Simulation summary

ordered Ba0.5Sr0.25Ca0.25S [P2/m] (uniaxial ε_[100] = +2.25%, ε⊥ = 0) was studied in PBEsol (remark: without LO-TO splitting), where its ω_max(Γ) equals 242 cm^-1.

Hf2GeN [P63/mmc] was studied in SevenNet-0 (machine-learned potential) (remark: without LO-TO splitting), where its ω_max(Γ) equals 410 cm^-1.

Al2ZnGeN4 [I-4] was studied in PET-OMAD-S (machine-learned potential) (remark: without LO-TO splitting), where its ω_max(Γ) equals 719 cm^-1.

Within HSE06+D3(BJ), ordered In0.25Al0.75S [P63mc] (remark: without LO-TO splitting) is found to have an ω_max(Γ) of 505 cm^-1.